Simulation summary

1. methylated amorphous SiO2 (a model of SiOCH), with 2.8 Si-CH3 and 1.4 OH per nm², tris(dimethylamino)silane adsorbed, 1.45 nm² cell, gas at 10 Pa: transition-state theory on rev-vdW-DF2//r2SCAN+rVV10 (remark: not checked against measurements; one patch of a glass that a learned potential made; the slab may have a lower form) log10 of the equilibrium fractional coverage by the intact molecule at 250 °C, ignoring reactions -7.4